DFT (r2SCAN) predicts that Sc4CuGa3 (Pmm2) has an average Sc Bader charge of 1.45 e, an average Cu Bader charge of -1.49 e and an average Ga Bader charge of -1.44 e.
DFT (r2SCAN) predicts that H-type La2Si2O7 has an average La Bader charge of 2.27 e, an average Si Bader charge of 3.31 e and an average O Bader charge of -1.59 e.
r²SCAN+rVV10 gives C24H22N4O8S2 (P-1) an average C Bader charge of 0.19 e, an average H Bader charge of 0.25 e, an average O Bader charge of -1.32 e, an average N Bader charge of -1.44 e and an average S Bader charge of 3.16 e.
r²SCAN+rVV10 gives RbKGeSe2S (C2/m) an average Rb Bader charge of 0.83 e, an average K Bader charge of 0.82 e, an average Ge Bader charge of 1.15 e, an average Se Bader charge of -0.87 e and an average S Bader charge of -1.07 e.
r²SCAN+U predicts that MgCoGeO4 (Imma) has an average Mg Bader charge of 1.75 e, an average Co Bader charge of 1.37 e, an average Ge Bader charge of 2.49 e and an average O Bader charge of -1.40 e.
r²SCAN+U predicts that Li4Fe2Ti3V3O16 (P1) has an average Li Bader charge of 0.89 e, an average Fe Bader charge of 1.94 e, an average Ti Bader charge of 2.35 e, an average V Bader charge of 2.03 e and an average O Bader charge of -1.29 e.
DFT (r2SCAN) gives Rh12Si5 (I4/m) an average Rh Bader charge of -0.42 e and an average Si Bader charge of 1.01 e.
DFT (r2SCAN) gives La6Pd6P17 (I-43m) an average La Bader charge of 1.72 e, an average Pd Bader charge of -0.33 e and an average P Bader charge of -0.49 e.